{"compound": "Ni₃PdGeSi₃", "space_group": "No. 146", "system": "Ag at the Pd position (AgPd), 1 in 4", "method": "HSE06", "DOS near EF (about ±0.4 eV) [states/eV per atom]": 0.284}
{"compound": "Bi₂YbO₄Br", "space_group": "No. 123", "system": "neutral Br self-interstitial (Brᵢ), 32-atom cell", "method": "PBEsol", "remark": "doubtful: two programs disagree under PBEsol", "DOS near EF (about ±0.4 eV) [states/eV per atom]": 0.432}
{"compound": "ScLa₂", "space_group": "No. 155", "system": "Ca at the La position (CaLa) (next to 6 La and 6 Sc), 1 in 16", "method": "rev-vdW-DF2", "DOS near EF (about ±0.4 eV) [states/eV per atom]": 1.554}
{"compound": "GaMg₂Ca₃", "space_group": "No. 65", "method": "PBEsol", "DOS near EF (about ±0.4 eV) [states/eV per atom]": 0.675, "G_Hill [GPa]": 15.45, "E_VRH [GPa]": 39.59, "Voigt-Reuss-Hill Poisson ratio ν_VRH": 0.281, "isotropic aggregate VP [km s⁻¹]": 4.609, "aggregate shear-wave velocity VS [km s⁻¹]": 2.542}
{"compound": "Rh4Ni", "space_group": "I4/mmm", "method": "r²SCAN+rVV10", "DOS near EF (about ±0.4 eV) [states/eV per atom]": 1.414}
{"compound": "Au₃Pt", "space_group": "No. 12", "system": "neutral H interstitial (Hᵢ), 32-atom cell", "method": "HISS", "DOS near EF (about ±0.4 eV) [states/eV per atom]": 0.192}
{"compound": "Al₈CaSr₃", "space_group": "No. 8", "system": "neutral Sr-site vacancy (VSr) (next to 12 Al, 3 Ca and 1 Sr), 36-atom cell", "method": "HSE06", "DOS near EF (about ±0.4 eV) [states/eV per atom]": 0.427}
{"compound": "Ga₈AgMg₂", "space_group": "No. 123", "system": "neutral Ag antisite on the Ga site (AgGa) (site 2 of 3), 33-atom cell", "method": "r²SCAN+SOC", "DOS near EF (about ±0.4 eV) [states/eV per atom]": 0.334}
{"compound": "MgLa2Pd3As4", "space_group": "P-4m2", "system": "neutral La vacancy, 40-atom cell", "method": "r²SCAN", "DOS near EF (about ±0.4 eV) [states/eV per atom]": 0.347}
{"compound": "Y2Ni3AlSi4", "space_group": "P-4m2", "system": "neutral Si vacancy (site 1 of 3), 30-atom cell", "method": "r²SCAN", "DOS near EF (about ±0.4 eV) [states/eV per atom]": 0.369}
{"compound": "AlB2-type vanadium diboride", "space_group": "No. 191", "method": "mBEEF", "DOS near EF (about ±0.4 eV) [states/eV per atom]": 0.366}
{"compound": "BaMg6Ag2", "space_group": "P4/mmm", "method": "PBEsol", "DOS near EF (about ±0.4 eV) [states/eV per atom]": 0.497}
{"compound": "CuNi₃La", "space_group": "No. 74", "method": "r²SCAN", "DOS near EF (about ±0.4 eV) [states/eV per atom]": 0.816}
{"compound": "Al₂Mg₆Sr", "space_group": "No. 123", "system": "neutral Sr antisite on the Mg site (SrMg) (site 1 of 3), 72-atom cell", "method": "HISS", "DOS near EF (about ±0.4 eV) [states/eV per atom]": 0.356}
{"compound": "Ga₄Pd₃PtCa₂", "space_group": "No. 115", "method": "HSE06", "DOS near EF (about ±0.4 eV) [states/eV per atom]": 0.385}
{"compound": "Cu6Zn5Ge", "space_group": "P2/m", "method": "HSE06", "DOS near EF (about ±0.4 eV) [states/eV per atom]": 0.178}
{"compound": "Ge₃SiC₄", "space_group": "No. 6", "method": "GFN1-xTB (tight binding)", "remark": "doubtful: it relaxed to a cell whose proportions differ from the given one's by over 8%", "DOS near EF (about ±0.4 eV) [states/eV per atom]": 0.243}
{"compound": "ZrTa4Nb3N8", "space_group": "P3m1", "system": "S substituting for N (site 6 of 8), 12.5% S", "method": "TPSS", "DOS near EF (about ±0.4 eV) [states/eV per atom]": 0.349}
{"compound": "Pt3S2Se2Te2", "space_group": "P3m1", "system": "N substituting for S (site 2 of 2), 1 in 8", "method": "OFR2", "DOS near EF (about ±0.4 eV) [states/eV per atom]": 0.278}
{"compound": "IrTaSi", "space_group": "No. 62", "system": "neutral C interstitial (Cᵢ), 24-atom cell", "method": "TASK", "DOS near EF (about ±0.4 eV) [states/eV per atom]": 0.273}
{"compound": "Pt₃Ti₅", "space_group": "No. 65", "method": "r²SCAN", "DOS near EF (about ±0.4 eV) [states/eV per atom]": 1.153}
{"compound": "TiAu4", "space_group": "I4/m", "method": "PBEsol", "remark": "doubtful: the average over energy may be far from the value at the Fermi level itself, and can even change the other way", "DOS near EF (about ±0.4 eV) [states/eV per atom]": 0.745}
{"compound": "ZnCoBa₂N", "space_group": "No. 123", "system": "Ir at the Co position (IrCo), 1 in 6", "method": "optB88-vdW", "DOS near EF (about ±0.4 eV) [states/eV per atom]": 0.632}
{"compound": "TiNi3Si4", "space_group": "Pmc21", "system": "Sb substituting for Si (site 3 of 4), 6.25% Sb", "method": "r²SCAN", "DOS near EF (about ±0.4 eV) [states/eV per atom]": 0.412}